First-principles data

PrNi9Si2 (I41/amd) was studied in DFT (r2SCAN), where its bulk modulus equals 184 GPa.
triclinic Ca2Cd15Al2Si6O32 (P-1) was studied in DFT (r2SCAN), where its bulk modulus equals 113 GPa.